Task: estimate the rev-vdW-DF2 result for the reaction Ru(acac)2* → Ru(acac)* + acac* on Ru(10-15) (acac: acetylacetonate) (remark: this method puts whole depositions too far uphill).
Answer: ΔE_r (each adsorbed species calculated separately) -0.56 eV